First-principles data

| compound | theory | remark | intrinsic activation energy of the surface step, from the adsorbed reactant [eV] |
|---|---|---|---|
| surface reaction Ru(cyclo[CH$_{2}$CHCHCHCHCH])(C$_{6}$H$_{6}$)_ads → Ru(C$_{6}$H$_{6}$)_ads + cyclo[CH$_{2}$CHCHCHCHCH]_ads on Ru(10-15) | optB88-vdW//rev-vdW-DF2 | the same calculation in rev-vdW-DF2 missed its lab check | 0.38 |
| the reaction Mo((CH3)3CN)2(C2H5)Cl* → Mo((CH3)3CN)2Cl* + C2H5* on Mo(110) | rev-vdW-DF2 | this method missed its lab check; a bond is so stretched that an adsorbate may be little more than its pieces; an earlier saddle may be higher | 0.17 |